{"formula": "reaction MoO2(acac)2* + O* → MoO2(CH3C(O)CC(CH3)O)(acac)* + OH* on Mo(110) precovered with 4.6 O per nm²", "case": "1.75 nm² cell, acac: acetylacetonate", "xc": "harmonic transition-state theory on optB88-vdW//rev-vdW-DF2", "remark": "the same calculation in rev-vdW-DF2 missed its lab check on clean surfaces' barriers; may be too fast, as any rise to the separated fragments isn't counted", "base-10 logarithm of the per-site forward rate constant in s⁻¹ at 200 °C and unit coverages": -0.1, "base-10 logarithm of the per-site forward rate constant in s⁻¹ at 300 °C and unit coverages": 2.3, "base-10 logarithm of the per-site forward rate constant in s⁻¹ at 400 °C and unit coverages": 3.9}
{"formula": "(011) twin boundary in monoclinic HfO2 with Zr substituted on a Hf site", "case": "charge 0, one solute atom per 1.13 nm²", "xc": "DFT-r2SCAN", "remark": "not checked against measurements", "segregation energy at the most stable site, relative to a substitutional site in bulk HfO2 (negative = favorable segregation) [eV]": -0.09}
{"formula": "pristine Ta(110)", "case": "ordered monolayer of the thiol C6H5F9S (R-SH → RS* + ½ H2, R = 1H,1H,2H,2H-perfluorohexyl)", "xc": "BEEF-vdW on rev-vdW-DF2 geometries", "remark": "not checked against measurements; a small difference, which magnifies errors", "incremental reaction energy per added molecule (2.61 → 3.26 nm⁻², negative if exothermic) [eV]": -3.5, "incremental reaction energy per added molecule (3.26 → 3.72 nm⁻², negative if exothermic) [eV]": -1.4}
{"formula": "Ru(0001) with one fcc-bound H atom per top-layer Ru atom", "case": "S atom (in a molecule with no bond to the surface; bonded to H and C) of intact adsorbed HexSH, coverage 0.99 per nm²", "xc": "r²SCAN+rVV10", "sulfur–hydrogen bond length [angstrom]": 1.35, "sulfur–carbon bond length [angstrom]": 1.82, "z − z(top heavy atom of the adsorbate-free surface) [angstrom]": 3.7}
{"formula": "Cd in place of Al at the 180° domain wall on (11-20) in wurtzite AlN", "case": "the armchair inversion boundary, charge -1, one defect per 107 Å² of wall, wall moving held flat", "xc": "r²SCAN on r²SCAN+rVV10 geometries", "remark": "not checked against measurements; uncorrected for its images' field, which can attract the wall", "ΔE‡ of the domain-wall step through the defect, easier direction [eV]": 1.994, "energy barrier for the domain wall to step through the defect in the harder direction [eV]": 1.994, "overall barrier to wall passage through the defect, lower-barrier direction [eV]": 2.306, "overall barrier to wall passage through the defect, higher-barrier direction [eV]": 2.306}
{"formula": "2H-AlN", "case": "chromium substituting for aluminum (Cr_Al), charge -1, spin 2, about C3v symmetry, nucleus: N with 3 Al at 1.86 Å and 1 Cr at 2.03 Å, 2.03 Å from the atom with the most spin", "xc": "PBEsol on HSE06 geometries", "¹⁴N isotropic hyperfine coupling constant [MHz]": -2.26, "¹⁴N anisotropic hyperfine constant b (A∥ = a + 2b) [MHz]": -0.60, "¹⁴N quadrupole coupling constant e²qQ/h [MHz]": 0.60, "net unpaired spin inside the atomic Voronoi polyhedron [electrons]": 0.043}
{"formula": "FE PbZr0.5Ti0.5O3 (tetragonal, P4mm, (001) orientation) contacted on both sides by TiC(001) electrodes shorted together", "case": "16 cation planes thick, ending in (Zr,Ti)O2 below and PbO above, ordered alloy, rock-salt TiC strained to fit the film, abrupt single-domain model", "xc": "TASK on r²SCAN+rVV10 geometries", "remark": "not checked against measurements; the electrode is strained by up to 7.7%; carriers spilled into the film in r2SCAN+rVV10, so barriers and fields reflect a pinned band edge, not the interface", "difference in electron barrier height averaged over both contacts (upward minus downward polarisation) [eV]": -0.43}
{"formula": "monolayer of AlGaSe3 adopting the α-In2Se3 structure, layer sequence Se–Ga–Se–Al–Se from top to bottom", "case": "relaxed from a polar start, fourfold metal below and sixfold above", "xc": "r²SCAN+rVV10", "remark": "not checked against measurements; another form is lower than the polar one", "d_min(Al–Se) for Al with CN = 4 [angstrom]": 2.30, "longest Al-Se distance for 4-coordinate Al [angstrom]": 2.44, "d_min(Ga–Se) for Ga with CN = 6 [angstrom]": 2.50, "longest Ga-Se distance for 6-coordinate Ga [angstrom]": 2.72}
{"formula": "m-ZrO2", "case": "technetium substituting for zirconium (Tc_Zr), net spin 2 μB at charge +1 and 3 μB at charge 0", "xc": "HISS", "remark": "such values missed their lab check", "PL FWHM (0 K, electron capture, initial charge +1) [eV]": 0.63}
{"formula": "Sn adatom on Ag(100)", "xc": "RPBE", "remark": "the same calculation in r2SCAN+rVV10 missed its lab check on barriers", "Ea for hopping along the fast-diffusion direction [eV]": 0.525, "exchange-mechanism migration barrier of the adatom at the surface [eV]": 0.419}
{"formula": "Re substitutional at the Sn site of freestanding single-layer 1T-SnS2", "xc": "DFT-HSE06", "remark": "such values missed their lab check", "(-1/-2) charge transition level above the VBM [eV]": 2.91, "(-1/-2) charge transition level below the CBM [eV]": -0.39, "(-1/-2) transition level referenced to vacuum [eV]": -4.53}
{"formula": "bare (101) surface of anatase TiO2", "case": "ordered monolayer of C6H6O (R-OH → RO* + H*, R = phenyl, H* on a surface anion), 2.58 molecules per nm², 1 per cell", "xc": "rev-vdW-DF2", "remark": "this kind of calculation missed its lab check; such changes were mostly too negative", "work function change upon coating (vacuum level shift, no band bending) [eV]": -0.98}